Computed values

[r2SCAN+rVV10] CsCrSnSe4 in Pm: principal component of the electric field gradient at the cesium site = -12.6 ×10²¹ V/m², Cs quadrupolar asymmetry parameter η_Q = 0.56, size of the Cs NMR quadrupolar coupling C_Q = 1.05 MHz, position of the highest-frequency peak in the cesium NQR spectrum = 0.217 MHz, principal component of the electric field gradient at the chromium site = -0.49 ×10²¹ V/m², Cr quadrupolar asymmetry parameter η_Q = 0.89
[r2SCAN meta-GGA] WGe2 in Pnma: principal component of the electric field gradient at the tungsten site = -19.3 ×10²¹ V/m², W quadrupolar asymmetry parameter η_Q = 0.09